Calculated properties

Q: What does PBEsol+D3(BJ) give for the (10-10) surface of Cu2Al (P-3m1) (10.7 Å film)?
A: The density of states within about 0.2 eV of the Fermi level is 0.337 states/eV per atom.

Task: estimate the PET-OMat-S (machine-learned potential) result for Mn_Al (next to 8 Al and 4 Ti) in HfGa2-type TiAl2 (1-in-16 replacement).
Answer: substitution energy 0.5 eV

Q: What does r2SCAN+rVV10 give for cubic Ra2YMoO6 (Fm-3m)?
A: The computed band gap is 0.0 eV.

Q: What does TASK give for neutral V_S (site 3 of 6) in trigonal Hf3ZrS6Se2 (P3m1) (48-atom supercell)?
A: The computed widest gap near the Fermi level is 0.588 eV and the computed gap between filled and empty levels is 0.000 eV.

Task: estimate the DFT (PBEsol) result for neutral V_Ag in rhombohedral Mg2AgO6I (R3) (40-atom simulation cell, with respect to the elemental phases).
Answer: defect formation energy 0.5 eV

Q: What does optB88-vdW give for orthorhombic LaIrZn (100) (Pnma) (10.6 Å slab) (remark: doubtful: it includes the strain energy of another functional's geometry)?
A: The surface energy is 1.6 J/m2.

Task: estimate the hybrid DFT (HSE06) result for orthorhombic La2RuFeSi4 (Amm2) (remark: doubtful: it includes the strain energy of another functional's geometry).
Answer: energy of formation -0.6 eV/atom

Q: What does HSE12s give for hexagonal TiSe2 (P63/mmc)?
A: The density of states within about 0.4 eV of the Fermi level is 0.228 states/eV per atom.

Q: What does DFT (PBEsol) give for hexagonal ZrCu2Ga (10-10) (P63/mmc) (10.8 Å slab)?
A: The work function is 3.7 eV.

Q: What does MVS give for neutral O_i in tetragonal Nb2Cr (I4/mmm) (27-atom supercell)?
A: The density of states within about 0.4 eV of the Fermi level is 0.968 states/eV per atom.

Q: What does vdW-DF-cx give for a neutral N interstitial in CaZn4Al2 (I4/mmm) (28-atom cell, from the pure elements)?
A: The defect formation energy is -1.1 eV.

Task: estimate the hybrid DFT (HSE06) result for orthorhombic V3Ru5 (100) (Pbam) (10.4 Å slab).
Answer: work function 4.1 eV

Q: What does SCAN0 give for a neutral Cu interstitial in BeY3CrS7 (P63) (24-atom cell) (remark: not the ground state; doubtful: the moment doesn't fit the electron count, so bands are partly filled on this k-mesh)?
A: The computed widest gap near the Fermi level is 1.369 eV, the computed gap between filled and empty levels is 0.000 eV, the net spin moment of the cell is 6 μB and the largest spin moment on one atom is 3.023 μB.

Task: estimate the DFT-LDA result for hexagonal Nb2RhAl3 (P63/mmc).
Answer: volume 15 Å³/atom

Task: estimate the PET-OMAD-S (machine-learned potential) result for Ti4C2PSe (P-6m2) (remark: without LO-TO splitting).
Answer: top optical phonon 591 cm-1

Task: estimate the r2SCAN+SOC result for the (100) surface of SrPd2Sb2 (P4/nmm) (13.9 Å film) (remark: doubtful: it includes the strain energy of another functional's geometry).
Answer: surface energy 0.7 J/m2